## Ge2Sb2Se5 (P-3m1)
HSE06 + SOC results
undoped conductivity over relaxation time (a, 300 K): 0.00049 ×10¹⁸ per Ω m s
undoped conductivity over relaxation time (a, 600 K): 0.065 ×10¹⁸ per Ω m s
undoped conductivity over relaxation time (a, 900 K): 0.49 ×10¹⁸ per Ω m s
undoped conductivity over relaxation time (c, 300 K): 0.00017 ×10¹⁸ per Ω m s
undoped conductivity over relaxation time (c, 600 K): 0.020 ×10¹⁸ per Ω m s
undoped conductivity over relaxation time (c, 900 K): 0.18 ×10¹⁸ per Ω m s

## hexagonal TmCuPb (P6$_{3}$mc)
r2SCAN + SOC results
remark: The undoped crystal's own electrons and holes change the coefficient by 10 μV/K or more up to 10²⁰ per cm³ at 300 K, up to 10²¹ at 600 K and up to 10²¹ at 900 K, and the second set's often at heavier doping and lower temperature too. Those values, of which some even have their sign reversed, hang on the overlap, and on giving electrons and holes the same relaxation time. r2SCAN can close a real gap. In the DFT code and without spin-orbit coupling, HSE06 gives these bands no gap
undoped Seebeck coefficient (300 K): -14 μV/K
undoped Seebeck coefficient (600 K): -26 μV/K
undoped Seebeck coefficient (900 K): -33 μV/K